Simulation summary

## triclinic C₁₂H₃₂S₂Si₄ (P1̄, triclinic)
r²SCAN + SOC results
energy separation of the spin-split valence bands: 0.00 meV
k-linear spin-splitting coefficient of the valence band: 0.00 eV Å
conduction band spin-splitting energy: 0.00 meV
spin-splitting parameter α of the conduction band: 0.00 eV Å